With r2SCAN meta-GGA, we obtain for Nb₃O₆Ti (R-3) a rigidity modulus of 79 GPa and a Young's modulus of elasticity of 205 GPa.

With r2SCAN meta-GGA, we obtain for Ba₂MoO₅ (P2₁2₁2₁) a maximum electromechanical coupling coefficient k_t² of 0.0 %, a piezoelectric charge coefficient d33 along the direction of its maximum of 0.6 pC/N, a maximum longitudinal piezoelectric constant e33 of 0.04 C/m², a max. clamped-film piezoelectric constant e31,f of 0.09 C/m², a maximum piezoelectric voltage constant g33 of 3.0 mV m/N and a max. harvester FoM e31,f²/ε of 0.1 GPa.